Simulation summary

Crystal & Symmetry & Method & Distance from germanium to the closest atom in its first coordination shell [Å] & Maximum first-shell bond length around germanium [Å] \\
\hline
Sn7Ge & Cm, monoclinic & DFT (r2SCAN) & 2.693 & 2.728 \\
GaGeTe & C2/m & r²SCAN+rVV10 & 2.425 & 2.471 \\